Computed values

compound  symmetry  case  functional  result  experimental value
V₂WO₈(100) slab  Cmm2  -  r²SCAN+rVV10  E_vac − E_VBM 8.56 eV  -
KAuAl₂Te₄  I4₁/acd  -  r2SCAN  ρ_calc 4.82 g cm⁻³; energy above the lowest-energy combination of other phases 77 meV/atom; crystal binding energy relative to isolated atoms 3.17 eV per atom  -
Sc₄AlN₄  I4/mmm  -  PBEsol  ρ_calc 4.15 g cm⁻³; energy above the lowest-energy combination of other phases 54 meV/atom; DOS(E_F) 0.18 per eV per atom  -
NiMnO₂  R3̄m  temperature: 300  r²SCAN+U  four-phonon scattering fraction for heat-carrying modes at room temperature from the Boltzmann transport equation with r2SCAN+U 8.2 %; MFP above which phonons contribute half of κ_L at room temperature from the Boltzmann transport equation with r²SCAN+U 54.9 nm  -
Na₃Li₃Fe₃(PO₄)₄  I2₁3  -  r²SCAN+U, with HSE06's ε∞  highest Γ-point phonon frequency including LO–TO splitting 1138 cm^-1; reciprocal effective permittivity for polarons (1/ε∞ − 1/ε0) 0.297  -
ZrV₂O₇  R3̄  -  r2SCAN  clamped-ion permittivity ε_∞ computed with the r2SCAN functional 3.57  -
Ca₄PbTe₅  R3̄m  -  r²SCAN+rVV10  volume 32.5 Å3/atom  -
YInN2  R-3m  temperature: 600, bands: hse06, carriers: holes, doping: 19  r²SCAN's bands fitted to HSE06's (with spin-orbit coupling)  E_g used (HSE06+SOC) 2.69 eV  -
CaSc₂O₄  Imma  -  r2SCAN  ρ_calc 3.49 g cm⁻³; crystal binding energy relative to isolated atoms 6.62 eV per atom  CaSc2O4 (Pnma): density = 3.89 g/cm³
KBe₂AlO₄  P3̄m1  -  r2SCAN  net spin moment 0.00 Bohr magnetons per atom  -
3R-CuAlO₂  -  gap: own, wavelength: 348, period: 100, width: 30, height: 150  r²SCAN, with independent particles  n_film(348 nm) 2.84; film extinction coefficient at 348 nm 1.04  -
Bi₄MgO₉  P2/c  -  MPB, on r²SCAN with the gap of HSE06  shortest wavelength with anomalous dispersion in a waveguide 835 nm  -
ZrN  P63/mmc  wavelength: 633, thickness: 10  PBEsol  minimum plasma energy over polarizations 3.59 eV; ω_p,mid/ω_p,max (principal values) 0.48; reflectance at 633 nm 36 %; Q_LSP (−ε′/ε″) at 633 nm 0.00; lightness in CIE L*a*b* colour space 65; CIE a* 2  -
MgNiP₂O₇  C2  -  r²SCAN+U, with HSE06's ε∞  total (electronic + ionic) dielectric constant 8.3  -
Sc₂TaRu₄Ge  P4/mmm  element: Ge  a learned potential, harmonic, on a structure that the potential relaxed and DFT didn't  lowest zone-center optical phonon frequency (MLIP, imaginary shown as negative) 127 cm^-1; ω_max(Γ) (MLIP, no LO-TO splitting) 332 cm^-1; lowest phonon frequency at cell-doubling wavevectors from a machine-learning potential (negative if imaginary) 66 cm^-1; MLIP minimum phonon frequency ω_min (negative if imaginary, otherwise 0) 0 cm^-1; phonon ω_max (MLIP) 334 cm^-1; mean phonon frequency ⟨ω⟩ (MLIP) 192 cm^-1  -
Pt₂HfO₆  P3̄1m  temperature: 300, mass of: Hf, mass: 48.0  Boltzmann equation in r²SCAN, with Hf's mass set to 48  r2SCAN Boltzmann-transport lattice thermal conductivity κ_lat at room temperature, averaged over x, y and z, with the mass of one element artificially changed 37.09 W m-1 K-1; phonon thermal conductivity κ_ph in the highest-κ direction at room temperature, from the Boltzmann equation with r2SCAN and a modified mass for one element 42.85 W m-1 K-1; r2SCAN BTE phonon thermal conductivity κ_ph in the direction of poorest heat conduction at room temperature, with one element assigned a different mass 25.56 W m-1 K-1; lattice thermal conductivity anisotropy κ_max/κ_min at room temperature with one element's mass changed (BTE, r2SCAN) 1.68; mean phonon thermal conductivity of the isotopically pure crystal at room temperature from the Boltzmann transport equation in r2SCAN, with the mass of one element altered 37.48 W m-1 K-1; mean relative phonon linewidth at room temperature (BTE, r2SCAN, one element's mass changed) 0.60 %  -
ThFe4Sb12  Im-3  (110) surface, no spin  r2SCAN  specific surface energy 0.86 J/m^2  -
ScTe  P6₃/mmc  -  r²SCAN+rVV10  ħω_p,a 2.56 eV; plasma frequency along the b axis 2.56 eV; c-axis plasma frequency 1.77 eV; largest principal plasma frequency 2.56 eV  -
BaI₂  Pa3̄  -  HSE06  calculated direct band gap 4.91 eV; ρ_calc 4.23 g cm⁻³; energy above the lowest-energy combination of other phases 44 meV/atom  BaI2 (orthorhombic, Pnma): density = 5.15 g/cm³ (298 K)
Zn₂InNS₂  Imm2  temperature: 300  Boltzmann equation in r²SCAN+rVV10  average lattice thermal conductivity at room temperature (r2SCAN+rVV10) 19.4 W m-1 K-1; lattice contribution to the thermal conductivity along the least conducting axis at room temperature, calculated by solving the BTE with the r²SCAN functional 16.20 W m-1 K-1; ratio of κ_L in the most conductive direction to that in the least conductive at room temperature (Boltzmann transport, r²SCAN) 1.50; average phonon broadening relative to mode frequency at room temperature from the BTE with the r2SCAN functional 1.00 %; ratio of coherence conductivity κ_c to total lattice thermal conductivity κ_L at room temperature (BTE with the r2SCAN functional) 0.00 %  -
KBiP₂S₆  P2₁  -  r2SCAN  clamped-ion permittivity ε_∞ computed with the r2SCAN functional 5.45  -
Al₂PON₃  P2₁/m  -  r2SCAN  volume 10.9 Å3/atom  -
ZnGa₄Sb₄Te  P1  -  r²SCAN+rVV10  net spin moment 0.00 Bohr magnetons per atom  -
Li₂MgHgP₂  I4̄2d  -  r2SCAN  bulk modulus B 58 GPa  -